We ran RPBE//r2SCAN+rVV10 on the reaction S-H* + TiCl4 → S-TiCl3* + HCl (first ligand exchange) on zinc-blende ZnS(110) with 1 ML H<sub>2</sub>S relative to surface Zn, 1/3 ML of it dissociated into SH and H (1.22 nm² surface cell) (remark: not checked against measurements; the reference surface relaxed to a lower form) and found that its adsorption energy before reaction (negative if bound) is 0.40 eV, its reaction energy (from the separated reactants to the separated products) is 0.68 eV, its reaction energy (from the separated reactants to the separated products, at the best site found) is 0.55 eV, its reaction energy (from the separated reactants to the adsorbed products, before desorption) is 0.79 eV and its desorption energy of the gaseous product is -0.11 eV.